Q: What does r2SCAN+rVV10 shifted to the HSE06 gap give for monoclinic CaOsBr6 in C2/m?
A: The RI at 589 nm (along b) is 2.20, the index of refraction at 589 nm for light polarized 51° from the c-axis is 2.20 and the refractive index at 589 nm for light polarized at 30° to a is 2.33.

Q: What does r2SCAN+rVV10 shifted to the HSE06 gap give for triclinic C18H16BrFO2 in P1?
A: The n(589 nm) at 10° from the b axis is 1.67, the index of refraction at 589 nm for light polarized 41° from the c-axis is 1.79 and the refractive index at 589 nm for light polarized at 47° to a is 1.82.

Task: estimate the r2SCAN+U shifted to the HSE06 gap result for SrU(BO3)2 in R-3.
Answer: ordinary-ray index of refraction at a wavelength of 589 nm 1.80 and refractive index along the c axis at 589 nm 1.73

Q: What does r2SCAN+rVV10 shifted to the HSE06 gap give for monoclinic ordered AgTe0.5S0.5 in Cm?
A: The index of refraction at 589 nm for light polarized 36° from the c-axis is 3.33, the RI at 589 nm (along b) is 3.26 and the refractive index at 589 nm for light polarized at 49° to a is 4.14.

Task: estimate the r2SCAN+rVV10 shifted to the HSE06 gap result for monoclinic KAsBr3 in C2/m.
Answer: refractive index at 589 nm for light polarized at 4° to a 1.80, refractive index at 589 nm for light polarized nearly perpendicular to the ab plane 1.97 and RI at 589 nm (along b) 2.02

Q: What does r2SCAN shifted to the HSE06 gap give for orthorhombic Sr2PO3N in Pnma?
A: The refractive index n_a at 589 nm is 1.85, the RI at 589 nm (along b) is 1.82 and the refractive index along the c axis at 589 nm is 1.84.

Q: What does r2SCAN shifted to the HSE06 gap give for trigonal Rb3YSb2O6 in P-3m1?
A: The ordinary-ray index of refraction at a wavelength of 589 nm is 1.93 and the refractive index along the c axis at 589 nm is 1.84.

Task: estimate the r2SCAN+rVV10 shifted to the HSE06 gap result for monoclinic C6H6ClN5 in P21.
Answer: refractive index at 589 nm for light polarized at 44° to a 1.62, index of refraction at 589 nm for light polarized 44° from the c-axis 1.92 and RI at 589 nm (along b) 1.99

Task: estimate the r2SCAN+rVV10 shifted to the HSE06 gap result for triclinic Bi2HgF12 in P-1.
Answer: refractive index at 589 nm for light polarized at 44° to a 1.69, n(589 nm) at 53° from the b axis 1.71 and index of refraction at 589 nm for light polarized 52° from the c-axis 1.72

Q: What does r2SCAN+rVV10 shifted to the HSE06 gap give for orthorhombic LaTeCl in Pnma?
A: The refractive index n_a at 589 nm is 3.08, the RI at 589 nm (along b) is 3.08 and the refractive index along the c axis at 589 nm is 2.87.

Q: What does r2SCAN+rVV10 shifted to the HSE06 gap give for C15H11BrN2O in P-1?
A: The n(589 nm) at 35° from the b axis is 1.60, the refractive index at 589 nm for light polarized at 50° to a is 1.98 and the index of refraction at 589 nm for light polarized 41° from the c-axis is 2.20.

Q: What does r2SCAN+rVV10 shifted to the HSE06 gap give for triclinic C9H18Cl2N6OS in P-1?
A: The index of refraction at 589 nm for light polarized 18° from the c-axis is 1.56, the refractive index at 589 nm for light polarized at 29° to a is 1.81 and the n(589 nm) at 41° from the b axis is 2.21.

Task: estimate the r2SCAN+U shifted to the HSE06 gap result for orthorhombic Fr2CoSiO4 in Cmc21.
Answer: refractive index n_a at 589 nm 1.79, RI at 589 nm (along b) 1.78 and refractive index along the c axis at 589 nm 1.79

Task: estimate the r2SCAN+U+rVV10 shifted to the HSE06 gap result for monoclinic FeBr2·4H2O in P21/c.
Answer: RI at 589 nm (along b) 1.66, refractive index along the c axis at 589 nm 1.70 and refractive index along a* (λ = 589 nm) 1.74

Q: What does r2SCAN+U shifted to the HSE06 gap give for monoclinic RbCuFe(PO4)2 in P21/c?
A: The refractive index at 589 nm for light polarized at 8° to a is 1.71, the RI at 589 nm (along b) is 1.77 and the refractive index at 589 nm for light polarized nearly perpendicular to the ab plane is 1.81.

Q: What does r2SCAN+rVV10 shifted to the HSE06 gap give for monoclinic C14H15BrN2O4 in P21?
A: The refractive index at 589 nm for light polarized at 37° to a is 1.63, the RI at 589 nm (along b) is 1.72 and the index of refraction at 589 nm for light polarized 29° from the c-axis is 1.79.